When Hg4 Mg1 S2 Se3 in Imm2 is calculated with r²SCAN, the a is 4.285 Å, the b is 4.286 Å, the lattice parameter c is 29.97 Å, the mass density is 6.806 g/cm³, the average nearest-neighbour interatomic distance is 2.595 Å and the mean Mg–neighbor distance (4 nearest neighbors) is 2.570 Å. When La3MnGaS7 in P63 is calculated with r²SCAN (remark: not the ground state), the a is 10.24 Å and the lattice parameter c is 6.121 Å. Experiment gives it a = 10.22, c = 6.07 Å. When nickel substituting for cobalt in B2 CoAl in Pm3̄m (1 out of 16) is calculated with r²SCAN, the a is 2.826 Å, the doped-site bond distance d_avg, averaged over the 8 nearest neighbours is 2.460 Å and the per-atom volume change ΔV/V_0 is 0.320 %. When silver substituting for palladium (next to 6 Cd and 3 Gd) in Cd1 Gd1 Pd1 in P31m (1 out of 9) is calculated with GGA-PBEsol, the a is 7.570 Å, the lattice parameter c is 3.882 Å, the doped-site bond distance d_avg, averaged over the 9 nearest neighbours is 2.888 Å and the per-atom volume change ΔV/V_0 is 0.571 %. When YRhPtSi2 in I-4m2 is calculated with r²SCAN, the a is 4.041 Å and the lattice parameter c is 10.09 Å. We ran r²SCAN on Ga substituting for Al in MgLaPt4Al2 in R-3m (1 in 8) and found that its a is 4.292 Å, its lattice parameter c is 26.89 Å, its doped-site bond distance d_avg, averaged over the 10 nearest neighbours is 2.808 Å and its per-atom volume change ΔV/V_0 is 0.034 %. When As substituting for N (site 3 of 4) in Ga2Al3N4P in R3m (1 in 12) is calculated with r²SCAN, the a is 3.316 Å, the lattice parameter c is 41.17 Å, the doped-site bond distance d_avg, averaged over the 4 nearest neighbours is 2.318 Å and the per-atom volume change ΔV/V_0 is 5.261 %. When iron substituting for copper in Cu2 Ni1 Sn4 in R3̄m (1 out of 8) is calculated with r²SCAN, the a is 4.212 Å, the lattice parameter c is 26.54 Å, the doped-site bond distance d_avg, averaged over the 8 nearest neighbours is 2.696 Å and the per-atom volume change ΔV/V_0 is -0.045 %. We ran r²SCAN on Ag1 Pd15 Sn4 in P4/mmm and found that its a is 4.004 Å and its lattice parameter c is 19.86 Å. When Al substituting for Fe in Fe2Pd5 in P-1 (1 in 8) is calculated with r²SCAN, the a is 4.638 Å, the b is 6.560 Å, the lattice parameter c is 7.111 Å, the doped-site bond distance d_avg, averaged over the 12 nearest neighbours is 2.720 Å and the per-atom volume change ΔV/V_0 is 0.154 %. We ran r²SCAN on Ge3 N1 Ti5 in P6₃/mcm and found that its a is 7.495 Å and its lattice parameter c is 5.241 Å. We ran r²SCAN on chromium substituting for cobalt in Co1 Sn2 in I4/mcm (1 out of 8) (remark: doubtful: the cells may be in different spin or electronic states, so their differences needn't come from the stated change) and found that its a is 6.378 Å, its lattice parameter c is 5.467 Å, its doped-site bond distance d_avg, averaged over the 10 nearest neighbours is 2.789 Å and its per-atom volume change ΔV/V_0 is 2.857 %.